- SrS2 (space group I4/mcm): rMS-RPBEl volume 25.1 Å³ per atom
- NiIn2 (space group I4/mcm): PET-OMat-S (machine-learned potential) volume 19.0 Å³ per atom